crystal; symmetry; system; method; remark; result
m-HfO2; -; Cu_{i}–Sc_{Hf} complex, μ_tot(q = +2) = 0 μB, μ_tot(q = +1) = 1 μB; r2SCAN; "the host also self-traps holes; such energies were too low in their lab check"; vertical photoionization energy (hole release from charge +2) 1.54 eV
4H-SiC; P63mc; Si on C's site next to a vacancy of C, on the hexagonal site of C and the quasi-cubic site of C, net spin 0 μB at charge 0 and 1 μB at charge -1; HISS; such values missed their lab check; "vertical photoionization energy (electron release from charge -1) 1.14 eV; vertical emission energy if radiative (hole capture at charge -1) 2.54 eV; vertical photoionization energy (hole release from charge 0) 3.68 eV"
β-Ga2O3; C2/m; S on O's site next to a vacancy of Ga, on the Ga site with 4 O neighbours at a mean 1.84 Å and the O site with 3 Ga neighbours at a mean 1.87 Å, net spin 1 μB at charge +2 and 0 μB at charge +1, in a metastable form at charge +1; HSE06; "it has rearranged away from the named sites; one charge is never the lowest (negative U); the same atoms are lower as another defect; such energies were too low in their lab check"; vertical photoionization energy (electron release from charge +1) 2.79 eV
monoclinic O2Zr; -; Zn_{Zr}, μ_tot(q = +2) = 2 μB, μ_tot(q = +1) = 1 μB; HISS; "the same atoms are lower as another defect; one charge is never the lowest (negative U); the host also self-traps holes; such values missed their lab check"; vertical photoionization energy (hole release from charge +2) 2.78 eV